Computed values

orthorhombic GaN (Cmc2_1)
functional: PBEsol
incompressibility: 188 GPa
observed: GaN (wurtzite, P63mc): bulk modulus 195 GPa